Simulation summary

- metal-insulator-metal stack of monoclinic (010) HfO2 with (001) TiN electrodes, Hf atom (bonded to 6 O at 2.02 to 2.22 Å and 1 N at 2.59 Å; bonded to the added O; 2.6 Å into the monoclinic HfO2(010) from the electrode's outer plane) at interstitial O (2.1 Å into the monoclinic HfO2(010) from the electrode's outer plane) in a stack: PBEsol ΔSCF on r2SCAN geometries (remark: atoms' shifts narrowly missed their lab check; one small model of the interface; the stack has a lower, rebuilt form; includes a wider rearrangement of the stack; atoms move off their sites; a final state screened by an electron from the metal, up to 1 eV under the poorly screened one; the oxide's binding energies are probably too high) shift in Hf 4f core-electron binding energy (CEBE) on going from HfF4 gas (vacuum-level zero) to the solid (Fermi-level zero) -8.13 eV